DFT results

tetragonal K3ZnF6 [I4/m], substitutional strontium on the potassium site (8-fold site), on 1 of 9 sublattice sites by r²SCAN+D3(BJ)-ATM+SOC => density of states within about 0.4 eV of the Fermi level 0.508 states/eV per atom
hexagonal ordered Ti2Ga0.5Al0.5N [P-6m2], neutral oxygen in an interstitial position, 32 atoms/cell by r²SCAN => density of states within about 0.4 eV of the Fermi level 0.403 states/eV per atom
trigonal Sc3IrGa5 [P31m], neutral gallium monovacancy (12-fold site), 27 atoms/cell by GGA-PBEsol => density of states within about 0.4 eV of the Fermi level 0.459 states/eV per atom
hexagonal ZrNbN2 [P6_3mc], neutral zirconium-on-niobium antisite defect, 32 atoms/cell by r²SCAN+D3(BJ) => density of states within about 0.4 eV of the Fermi level 0.358 states/eV per atom
tetragonal TiV2Sn [P4_2/mmc] by WC => density of states within about 0.4 eV of the Fermi level 1.471 states/eV per atom
C15 NbCr2, substitutional sodium on the chromium site, on 1 of 16 sublattice sites by HSE => density of states within about 0.4 eV of the Fermi level 0.502 states/eV per atom
PbO2 [Pnma], Fe substituting for Pb, 1 in 8 by GGA-PBEsol => density of states within about 0.4 eV of the Fermi level 0.150 states/eV per atom, spin polarisation near the Fermi level -57.89 %, net spin moment of the cell 2.571 μB, largest spin moment on one atom 1.830 μB
tetragonal SrNi2Sb2 [P4/nmm] by MS0 => density of states within about 0.4 eV of the Fermi level 0.559 states/eV per atom